Calculated properties

r2SCAN+rVV10 gives the reaction MoCl5 → MoCl4* + Cl* on bare TiC(100) surface (1.21 nm² cell) a d_TS(Mo–Cl) of the bond cleaved in the reaction of 3.36 Å, a lower limit on the imaginary-mode wavenumber at the TS of 96 cm-1 and a ΔE_ZPE of the transition state with respect to the isolated reactants of 0.03 eV.

r2SCAN+rVV10 predicts that the reaction MoO2Cl* → MoO2* + Cl* (further dissociation; following MoO2Cl2 → MoO2Cl* + Cl*; the grafted Mo is bonded to three Cu of the surface) on Cu(111) clean surface (0.88 nm² cell) has a d(Mo–Cl) at the TS (bond cleaved) of 3.31 Å and a lower bound on ν‡ (imaginary mode, absolute value) of 67 cm-1.